compound	space group	method	RPA-calculated energy of formation per atom of phosphorus [eV]
MoRu$_3$P$_2$ (molybdenum ruthenium phosphide)	Pmc2$_1$, No. 26	derived from the RPA on formation and cohesion (on r2SCAN's orbitals)	-1.49